Simulation summary

compound	system	functional	remark	stable charge with the Fermi level at the VBM of amorphous Al2O3 [e]	stable charge with the Fermi level at the CBM of amorphous Al2O3 [e]
missing O atom near the interface of amorphous Al2O3 with amorphous SiO2	0.5 Å deep in a-SiO2, measured from interface 1	r²SCAN	one site in one model; shallow levels aren't counted; a lower state of another sort isn't counted	2	0.00